Measurements on bulk AlP (zincblende, F-43m) find a smallest direct gap of 3.62 eV (300 K, excitonic gap, photoluminescence). the cubic AlP (110) surface (11.7 Å thick film) was studied in HSE06@PBE, where its calculated E_g (direct) equals 2.493 eV.
NbGa3 (I4/mmm) was studied in WC, where its electronic density of states near the Fermi level (within about 0.2 eV) equals 0.165 states/eV per atom.
Within revPBE, a neutral O interstitial in WMoN2 (P63/mmc) (32-atom cell) (remark: doubtful: the average over energy may be far from the value at the Fermi level itself, and can even change the other way) is found to have an electronic density of states near the Fermi level (within about 0.4 eV) of 0.347 states/eV per atom.
As measured, Cu (Fm-3m) has a mean surface energy of 1.7 J/m² (solid-vapor). Within CHGNet 0.3.0 (machine-learned potential), the Cu (001) surface (14.5 Å thick film) is found to have an E_surf of 1.02 J m⁻².
the TaCrN₂ (010) surface (Cm, no. 8) (6.2 Å thick film) was studied in r2SCAN meta-GGA (remark: not the ground state; doubtful: it includes the strain energy of another functional's geometry), where its E_surf equals 1.78 J m⁻².
the HfCdO₃ (001) surface (C2/m, no. 12) (7.1 Å thick film) was studied in r2SCAN meta-GGA, where its electron affinity (EA) equals 3.24 eV.
Within DFT (PBE), the In₄AgNi (100) surface (I422, no. 97) (6.8 Å thick film) is found to have a work function of 4.09 eV.
A neutral O vacancy in ZnO (P42/mnm) (32-atom cell) was studied in DFT-LDA, where its mean outward displacement of first-shell atoms from the defect site equals -0.212 Å and its maximum change in position of a host atom equals 0.238 Å.
Within r2SCAN meta-GGA, Sn₂Ni₂TiHf (Pmn2₁, no. 31) is found to have an atomic volume of 18.0 A^3/atom.
Within DFT (PBE), Hg_Au in AuRb (Pm-3m, no. 221) (1 in every 16 substituted) (remark: doubtful) is found to have a M_tot per cell of 0.236 μ_B and a maximum spin magnetic moment on a single atom of 0.025 μ_B.
the NaPF₆ (001) surface (Fm-3m, no. 225) (7.8 Å thick film) was studied in DFT (PBEsol), where its mean NN distance equals 1.703 Å, its vertical distance between the film's topmost and bottommost nuclei equals 7.370 Å and its closest atom–atom distance equals 1.591 Å.
Within r2SCAN meta-GGA, a thin film exposing the (110) face of InAgYNa (approximately 8 Å thick, with Zn on the outermost In sites) is found to have a calculated E_g of 0.00 eV.
NbTaLi₂S₆ (R3, no. 146) was studied in DFT-LDA (remark: doubtful: it includes the strain energy of another functional's geometry), where its heat of formation equals -1.15 eV/atom.
the Co₂RuV₃Si₃ (100) surface (Imm2, no. 44) (5.8 Å thick film) was studied in DFT (PBEsol), where its work function equals 4.51 eV.
Cl substituting for S (site 2 of 3) in 6H-ZnS (P63mc) (1 in 18) was studied in DFT (PBE), where its unit cell dimension a equals 3.876 Å, its cell length c equals 19.05 Å, its ⟨d⟩ from the doped site to its 4 NNs equals 2.592 Å and its relative change in volume per atom equals 2.385 %.
Within DFT (PBEsol), the (110) surface of PrScAgZn (P4mm) (4.7 Å film) is found to have a net magnetic moment μ of 0.60 Bohr magnetons per atom.
the zincblende InN (110) surface (8.8 Å thick film) was studied in PBE+D3(BJ), where its IP equals 5.19 eV.
The (11-20) surface of CuPt-ordered In2AsSb (R3m) (4.5 Å film) was studied in r2SCAN meta-GGA, where its electron affinity (EA) equals 3.59 eV.
HgCdSTe (P3m1, no. 156) was studied in Stillinger-Weber (force field), where its elastic tensor component C44 equals 21.16 GPa, its polycrystalline Poisson's ratio ν (Hill average) equals 0.308, its longitudinal sound velocity v_l (polycrystalline) equals 3.350 km/s, its polycrystalline shear wave velocity equals 1.764 km/s and its Debye temperature derived from elastic moduli equals 191.2 K.
rutile VO₂ was studied in DFT (PBE), where its electronic density of states near the Fermi level (within about 0.2 eV) equals 0.509 states/eV per atom, its spin polarization near the Fermi level equals 96.35 % and its maximum spin magnetic moment on a single atom equals 0.833 μ_B.
The (10-11) surface of SrAl2Si2 (P-3m1) (6.5 Å film) was studied in PBE+D3, where its IP equals 4.27 eV.
Within MACE-MPA-0 (machine-learned potential), the InSc₂ (11-20) surface (P6₃/mmc, no. 194) (7.5 Å thick film) is found to have an E_surf of 1.07 J m⁻².
K substituting for Sr in SrB4S7 (Pmn21) (1 in 4) was studied in PET-OMat-S (machine-learned potential), where its substitution energy E_sub equals 2.29 eV.
Within DFT (PBEsol), the orthorhombic ZrSrO₃ (100) surface (Pnma, no. 62) (8.7 Å thick film) is found to have an IP of 5.91 eV.